DFT results

TlSe-type GaInSe$_{2}$ | r2SCAN+SOC | density of states N(E) averaged over approximately E$_{F}$ ± 0.4 eV 0.121 states/eV per atom
HfMoZr₂Se₈ (C2/m, #12) | rev-vdW-DF2 | density of states N(E) averaged over approximately E$_{F}$ ± 0.4 eV 0.487 states/eV per atom